DFT results

DFT-PBE predicts that a slab cut parallel to the (0001) plane of Co (approximately 8 Å thick, with Ir on the outermost Co sites) has a work function of 5.37 eV. DFT-PBEsol predicts that ordered PbTe0.25S0.75 (space group No. 221) has a density of 7.820 g/cm³, a mean distance to the nearest neighbour of 3.034 Å, a lattice constant a of 6.069 Å, a mean distance from S to its 6 nearest neighbours of 3.034 Å and a mean distance from Te to its 6 nearest neighbours of 3.034 Å. DFT-PBE predicts that neutral antisite zirconium on the hafnium sublattice (Zr_Hf) (site 1 of 2) in ordered Hf0.75Zr0.25O2 (space group No. 121) (supercell of 24 atoms) has a mean outward shift of the defect site's first shell of neighbours of 0.002 Å and a largest shift of a host atom of 0.020 Å. HSE03 gives a neutral Pb-on-Cd antisite in Pb3CdSSe3 (space group R3m) (32-atom cell) a calculated widest gap near the Fermi level of 0.607 eV and a calculated gap between filled and empty levels of 0.607 eV.